Computed values

V-Ir-Al compound VIrAl$_2$ (P4/mmm) by r2SCAN -> V$_{zz}$(Ir) 3.18 ×10²¹ V/m², EFG asymmetry parameter η at the Ir site 0.00
lithium gadolinium osmium oxide (LiGd$_2$OsO$_6$) (P2$_1$/c) by r2SCAN -> V$_{zz}$(Os) 3.01 ×10²¹ V/m², EFG asymmetry parameter η at the Os site 0.58, Os quadrupolar coupling magnitude 62.5 MHz, highest-frequency Os NQR line 33.0 MHz
Ni-Rh-Pt compound Ni$_2$Rh$_5$Pt$_2$ (C2/m) by r2SCAN + spin-orbit coupling -> orbital magnetic moment of platinum with spins along the b axis 0.055 μ_B, Ni orbital magnetic moment (spin quantization axis along [1 0 0.83]) 0.050 μ_B, Pt orbital magnetic moment (spin quantization axis along [1 0 0.83]) 0.078 μ_B
Au-Zn-Ga compound AuZnGa$_2$ (P2$_1$/m) by r2SCAN -> V$_{zz}$(Au) 6.68 ×10²¹ V/m², EFG asymmetry parameter η at the Au site 0.41, Au quadrupolar coupling magnitude 88.4 MHz, highest-frequency Au NQR line 45.4 MHz
CrSi on AlGaN2(0001) by r2SCAN -> areal energy density of the interface 1.60 J m⁻²
potassium thorium selenide (KTh$_2$Se$_6$) (Immm) by r2SCAN+rVV10 -> daylight transmittance of a 10 nm film 70 %
lanthanum rhodium iridium phosphide (La$_2$RhIr$_3$P$_4$) (P$\bar{4}$m2) by r2SCAN -> elastic stiffness C66 70.2 GPa
NaVO$_2$F$_2$ (P2$_1$) by r2SCAN -> Na RMS displacement per axis at 298 K 0.122 Å, V RMS displacement per axis at 298 K 0.087 Å, O RMS displacement per axis at 298 K 0.122 Å, F RMS displacement per axis at 298 K 0.118 Å